Cu4AuSb [F-43m] by PBEsol => volume 14.1 Å³ per atom
FeLiF6 [R-3], shear strain of +5.4% between the [0001] and [11-20] directions by r2SCAN => wavenumber of the lowest-lying optical phonon at the Brillouin zone centre (negative if imaginary) 106.9 cm-1
PdRa2O3 [Immm] by GAM => volume 20.1 Å³ per atom
GaAgTe2O8 [C2/m] by HSE06 (remark: doubtful: it relaxed to a cell whose proportions differ from the given one's by over 8%) => calculated energy gap 2.12 eV
ordered Hg0.5Zn0.5Te [Pmc21] by PBEsol => wavenumber of the lowest-lying optical phonon at the Brillouin zone centre (negative if imaginary) 20.29 cm-1, average κL at 300 K 1.893 W m-1 K-1, isotropic average of the lattice thermal conductivity tensor at 300 K in the absence of isotopic disorder 1.905 W m-1 K-1
CsCl-type KH [Pm-3m], +2.4% biaxial strain in the (001) plane by PBEsol => wavenumber of the lowest-lying optical phonon at the Brillouin zone centre (negative if imaginary) 367.5 cm-1, ε∞ (isotropic average) 3.194, static refractive index n(0) averaged over directions 1.787, optical birefringence (extraordinary minus ordinary) -0.008; vs observed: unstrained KH (cubic, Fm-3m): refractive index = 1.453 (at 589 nm)
Ti3Ge [Cmcm] by r2SCAN => volume 16.0 Å³ per atom
GaAgAu2 [I4/mmm], lattice parameters set to Pt2AgGa values by PBEsol => calculated energy gap 0.00 eV
Cs2SnP2 [Ibam] by HSE06 => compression modulus 18 GPa
Si2CN4 [Aea2], shear strain of +0.75% between the [001] and [100] directions by r2SCAN => E_strain 0.206 meV/atom, τ 0.666 GPa
ordered Mg0.5Cd0.5GeP1.5As0.5 [P1], +1.5% [010] uniaxial strain by r2SCAN => wavenumber of the lowest-lying optical phonon at the Brillouin zone centre (negative if imaginary) 74.38 cm-1, ε∞ (isotropic average) 10.03, static refractive index n(0) averaged over directions 3.167
Y6Al2N [Fm-3m] by PET-OMAD-S (machine-learned potential) => volume 23.9 Å³ per atom
Ga2ZnSiN4 [I-42m] by HSE06+BSE => 589 nm refractive index with excitonic contributions included 2.265
LaCN2F [P21/m] by r2SCAN => E_form -1.92 eV/atom
NbTiGe [P-62m] by TM (remark: doubtful: it includes the strain energy of another functional's geometry) => E_form -0.69 eV/atom
Al2CuNiCo [P3m1], shear strain of +1.5% between the [0001] and [1-100] directions by EAM (force field) => wavenumber of the lowest-lying optical phonon at the Brillouin zone centre (negative if imaginary) 112.7 cm-1
Nb4AlC2P [P-6m2] by PET-MAD-S 1.6 (machine-learned potential) (remark: without LO-TO splitting) => top zone-centre optical mode 589 cm-1
MgHg3Se4 [P-43m] by PBEsol => polycrystalline transverse sound velocity 1.423 km s⁻¹, Debye temperature ΘD from the average sound velocity 156.8 K
Heusler ZrPd2Al [Fm-3m] by HSE06 => wavenumber of the lowest-lying optical phonon at the Brillouin zone centre (negative if imaginary) 48.96 cm-1
Mg3Zn2S3Se2 [R3m], -1.5% uniaxial strain along [1-100] by HSE06 => calculated minimum vertical band gap 3.112 eV
ordered NbW0.5Mo0.5 [Cmm2] by SCAN => volume 16.6 Å³ per atom
ordered Mg0.25Cd0.75S [P3m1], under uniaxial strain of +3% in the [0001] direction, other dimensions fixed by PBEsol => wavenumber of the lowest-lying optical phonon at the Brillouin zone centre (negative if imaginary) 36.50 cm-1
AuNaSe [F-43m] by PET-OMAD-S+D3(BJ) (machine-learned potential) => GH 20.49 GPa, VRH-averaged elastic modulus E 55.00 GPa, elastic stiffness coefficient c11 79.12 GPa, elastic stiffness coefficient c12 47.34 GPa, elastic stiffness coefficient c44 24.30 GPa, ν_VRH 0.342
Ti3RhPt2 [P4/mmm] by r2SCAN => volume 15.1 Å³ per atom